Computed values

Cu2AgTaS2Te2 (P2) by PET-OMat-S (machine-learned potential) -> B0 30 GPa
CdHg2SeTe2 (P3m1), neutral Hg vacancy (next to 1 Se and 3 Te), 24-atom cell, from the pure elements by PET-OMat-S (machine-learned potential) -> formation enthalpy 1.64 eV
intermetallic CoPtNi (P4/nmm), (100) surface plane, slab thickness = 3.9 Å by GGA-PBEsol -> ⟨dNN⟩ 2.385 Å, slab thickness d between the centres of the outermost atoms 2.862 Å, minimum interatomic distance 2.238 Å
hexagonal Y2O3 (P-3m1), (0001) surface plane, slab thickness = 5.9 Å by HSE06@PBE -> calculated bandgap 5.54 eV [experiment: bulk Y2O3 (Ia-3): band gap = 5.6 eV (approximate)]
PtPdSi2 (platinum palladium silicide) (P21/m) by PET-MAD-S 1.6 (machine-learned potential) -> volume per atom 15.0 Å^3/atom
WSSe (P-3m1), isolated sheet, number of layers: 1 by optB88-vdW (remark: doubtful) -> EA 4.23 eV
WMoSeTe3 (P3m1), Bi_{Mo}, 1 in every 4 substituted by rev-vdW-DF2 -> lattice constant a 3.563 Å, lattice constant c 13.77 Å, average distance from the dopant site to its 6 nearest neighbors 2.934 Å, change in average atomic volume 4.649 %
Pb4SSe3 (Pmmm), S_{Se} (q = 0) (site 1 of 2), supercell size: 32 atoms by GGA-PBEsol -> avg. 1NN radial relaxation around the defect (+ outward, − inward) -0.047 Å, largest displacement magnitude among host-lattice atoms 0.052 Å
HfW2CrN2 (hafnium tungsten chromium nitride) (P4mm) by DFT-LDA -> D(E) averaged from about 0.2 eV below to about 0.2 eV above EF 0.351 states/eV per atom, Hill-averaged shear modulus GH 169.1 GPa, E_VRH 434.3 GPa, second-order elastic constant C11 558.3 GPa, second-order elastic constant C12 291.1 GPa, second-order elastic constant C13 192.7 GPa
Na4Br3Cl (Pm-3m) by MACE-MPA-0 (machine-learned potential) -> B0 20 GPa
1T-TaSe2 (P-3m1), P substituting for Se, under -3% of biaxial strain in the (0001) plane, 25% P by r²SCAN+rVV10 -> D(E) averaged from about 0.4 eV below to about 0.4 eV above EF 0.387 states/eV per atom
In5GaSe6 (indium gallium selenide) (Cm) by r²SCAN+D3(BJ) -> formation energy per atom -0.66 eV atom⁻¹